Crystal	Space group	System	Theory	Remark	Result	lab value
triclinic ordered Hf0.25Zr0.75S1.5Se0.5	P1	Se_{i}^0, 24-atom supercell	HSE06+D3(BJ)	-	calculated largest gap near EF 1.239 eV; calculated HOMO-LUMO gap 1.239 eV	-
cubic BiAlPbBaO6	F-43m	-	PBEsol	-	calculated energy gap 0.00 eV	-
orthorhombic Zr2ScP	Cmcm	(001) slab, 12.5 Å slab	r2SCAN+SOC	-	calculated energy gap 0.00 eV	-
monoclinic SnGe11Si2	Cm	V_{Si}^0 (site 1 of 2), 42-atom supercell	HSE06	doubtful: the moment doesn't fit the electron count, so bands are partly filled on this k-mesh	calculated HOMO-LUMO gap 0.000 eV; total magnetization of the cell 1 μB; largest local spin magnetic moment μ_spin 0.119 μB	-
CsNaPo	P4/nmm	-	rSCAN	-	calculated energy gap 1.81 eV	-
In4Bi	C2/m	-	PBEsol	-	mean atomic volume 27.0 Å³ per atom	-
orthorhombic Ga3BP4	Amm2	-	HSE06	-	calculated largest gap near EF 1.560 eV; calculated HOMO-LUMO gap 1.560 eV	-
FeIn2S4	I-42m	-	r2SCAN	-	D(E) averaged from about 0.2 eV below to about 0.2 eV above EF 0.076 states/eV per atom; electron spin polarization in an energy window around EF -100 %; largest local spin magnetic moment μ_spin 3.338 μB	-
rhombohedral ZnBe3Te3S	R3m	-	B1WC	-	mean atomic volume 21.2 Å³ per atom	-
monoclinic Pd2Ni3Cu2	Cm	-	r2SCAN	-	calculated energy gap 0.00 eV	-
monoclinic ordered Cs1.5Rb0.5HgSn	Pm	-	HSE06	-	calculated largest gap near EF 0.684 eV; calculated HOMO-LUMO gap 0.684 eV	-
tetragonal ThAsS	P4/nmm	(101) slab, 7.2 Å slab	r2SCAN	-	D(E) averaged from about 0.2 eV below to about 0.2 eV above EF 0.432 states/eV per atom	-
monoclinic Zn5PtLa6	C2/m	V_{Zn}^0 (next to 8 La, 2 Pt and 4 Zn), 36-atom simulation cell, with respect to the elemental phases	HSE06	doubtful: it includes the strain energy of another functional's geometry	formation energy 0.97 eV	-
tetragonal Cu4Ni2Sc	I4/mmm	Lu_{Sc}, substituted fraction x = 1/4	WC	doubtful: it includes the strain energy of another functional's geometry	substitution energy E_sub -0.27 eV	-
orthorhombic lanthanum vanadite (LaVO3)	Pnma	-	CAM-B3LYP	not the ground state	largest local spin magnetic moment μ_spin 1.641 μB	ordered moment = 1.2 μB (for V)
tetragonal BiZnBaSb	I4/mmm	(100) slab, 9.1 Å slab	HISS	doubtful: it includes the strain energy of another functional's geometry	surface energy per unit area 0.45 J/m2	-